Computed values

Compound & Space group & System & Method & Remark & Impurity–vacancy binding energy (positive if attractive) [eV] \\
\hline
cubic TiN & Fm-3m, #225 & vacancy-assisted La migration, on Ti's site, paired with a vacancy of Ti & optB86b-vdW on r²SCAN geometries & not checked against measurements & 0.22 \\
cubic ScAl & Pm-3m, #221 & vacancy-assisted Na migration, on Sc's site, paired with a vacancy of Sc & PBEsol on r²SCAN geometries & not checked against measurements & 0.01 \\
hexagonal MoC & P-6m2, #187 & vacancy-assisted Cd migration, on C's site, paired with a vacancy of C & PBEsol on r²SCAN geometries & not checked against measurements; the host rearranges differently round the pair and the lone vacancy & 0.55 \\
hexagonal ZrB₂ & P6/mmm, #191 & vacancy-assisted La migration, on Zr's site, paired with a vacancy of Zr & r2SCAN meta-GGA & not checked against measurements; may not be converged with the cell's size & 0.02 \\
TaB2 & P6/mmm & Sn migration by the vacancy mechanism, on Ta's site, paired with a vacancy of Ta & RPBE on r²SCAN geometries & not checked against measurements & 0.29 \\
tetragonal Ti₂CN & I4₁/amd, #141 & vacancy-assisted diffusion of substitutional Zn on Ti sites, an ordered alloy & RPBE on r²SCAN geometries & not checked against measurements & -0.06 \\
trigonal V₂N & P-31m, #162 & vacancy-assisted Ca migration, on V's site, paired with a vacancy of V & RPBE on r²SCAN geometries & not checked against measurements & 1.21 \\
hexagonal NbB₂ & P6/mmm, #191 & vacancy-assisted Re migration, on Nb's site, paired with a vacancy of Nb & PBEsol on r²SCAN geometries & not checked against measurements & 0.21 \\
Mo3Al & Pm-3n & Na migration by the vacancy mechanism, on Mo's site, paired with a vacancy of Mo & PBEsol on r²SCAN geometries & not checked against measurements & 1.49 \\
trigonal Ni₂Al₃ & P-3m1, #164 & vacancy-assisted Nb migration, on Al's site, paired with a vacancy of Al & r2SCAN meta-GGA & not checked against measurements; a structure wasn't relaxed in its final electronic state & 0.41 \\
OsAl & Pm-3m & Na migration by the vacancy mechanism, on Os's site, paired with a vacancy of Os & PBEsol on r²SCAN geometries & not checked against measurements & 0.39 \\
hexagonal TaN & P-6m2, #187 & vacancy-assisted Cd migration, on Ta's site, paired with a vacancy of Ta & r2SCAN meta-GGA & not checked against measurements & 0.90 \\